Relaxed structures from a DFT study of the gas-phase insertion B(CH3)3 + SiF2 → CH3B(CH3)SiF2CH3

They can include metastable forms and fragments. Learned potentials proposed many of the starting structures.

A free molecule (1 B, 3 C, 2 F, 9 H and 1 Si atoms, singlet), relaxed in ωB97X-D3(BJ):
16
pbc="F F F"
C 0.391 1.065 1.601
H 0.109 0.857 2.646
H 0.217 2.15 1.441
H 1.475 0.92 1.471
B -0.52 0.373 0.531
C -1.971 -0.103 0.874
H -1.869 -1.189 1.084
H -2.404 0.352 1.78
H -2.684 -0.035 0.038
Si 0.238 0.081 -1.322
C 1.565 -1.207 -1.458
H 1.93 -1.278 -2.494
H 2.418 -0.959 -0.807
H 1.182 -2.197 -1.16
F -0.924 -0.304 -2.366
F 0.848 1.473 -1.858
